First-principles data

Calculations on the reaction [C2H3O2]* + Hf(OtBu)4 → OtBu* + [C2H3O2]Hf(OtBu)3 (Hf(OtBu)4 = tetrakis(tert-butoxo)hafnium) at a full inhibitor layer of acetic acid (bound by AcOH + OH* → C2H3O2* + H2O; 3.4 per nm²) on a-SiO2 slab with 4.1 surface OH per nm² (1.45 nm² supercell, gas pressure 10 Pa) with transition-state theory on HSE06-D3(BJ)//r2SCAN+rVV10 (remark: not checked against measurements; an unconfirmed saddle; one patch of a glass that a learned potential made; the slab has a lower form; with estimated vibrations) yield a log10 of the net rate per site in s⁻¹, ignoring competing reactions (150 °C) of -8.4, a log10 of the net rate per site in s⁻¹, ignoring competing reactions (250 °C) of -7.9 and a log10 of the net rate per site in s⁻¹, ignoring competing reactions (350 °C) of -7.6.
Calculations on the overall ALD reaction MoO2I2(g) + 3 CH3CH2OH(g) → Mo(s) + 3 CH3CHO(g) + 2 H2O(g) + 2 HI(g) with rev-vdW-DF2 (remark: this method missed its lab check, putting depositions too far uphill) yield an electronic reaction energy of 3.22 eV, a reaction free energy with each gas at 1 bar (200 °C) of 0.65 eV, a reaction free energy with each gas at 1 bar (300 °C) of 0.22 eV and a reaction free energy with each gas at 1 bar (400 °C) of -0.22 eV.